Formula	Theory	Remark	Result
one Pt adatom at the A step of Zn(0001), the step with a square microfacet	transition-state theory on RPBE	the same calculation in r2SCAN+rVV10 missed its lab check on barriers; the adatom is metastable, as it's lower once it enters or rearranges the surface; probably depends on the cell's size; the prefactor is assumed, and may be tenfold off; only a scale, as the barrier is under 3 kT	hopping rate per path along the step edge, at its foot, at 250 °C 1e+12 s⁻¹; hopping rate per path along the step edge, at its foot, at 400 °C 2.2e+12 s⁻¹
one Pt adatom at the A step of Zr(0001), the step with a square microfacet	transition-state theory on r2SCAN+rVV10 with PBEsol's prefactor	this method missed its lab check on barriers; the slab's magnetism may be an artefact	hopping rate per path along the step edge, at its foot, at 25 °C 120 s⁻¹; hopping rate per path along the step edge, at its foot, at 100 °C 14000 s⁻¹; hopping rate per path along the step edge, at its foot, at 250 °C 3.2e+06 s⁻¹; hopping rate per path along the step edge, at its foot, at 400 °C 6.5e+07 s⁻¹